1. hydroxylated (0001) surface of α-Al2O3 with a bridging OH density of 15.3 nm⁻², O atom (in a molecule with no bond to the surface; bonded to H and C; donating an H bond to O) of intact adsorbed EtCOOH, 0.73 nm⁻² coverage: HSE06 ΔSCF on r2SCAN+rVV10 geometries (remark: not checked against measurements) core-level O 1s binding-energy shift (relative to O bonded to H and C in gaseous EtCOOH) -2.52 eV
2. bare 4H-SiC(11-20), Si atom (bonded to 3 C and N) of intact adsorbed SiMe3(NMe2), coverage 0.93 per nm²: r2SCAN on r2SCAN+rVV10 geometries (remark: at best metastable, as a reacted form is lower) initial-state Bader charge of Si (no core hole) 2.81 e, Bader atomic charge q(Si) in the core-hole final state, hole charge counted 1.89 e, extra electrons in the adsorbate's Bader volumes with the core hole relative to the ground state (overestimate of charge transfer) 0.16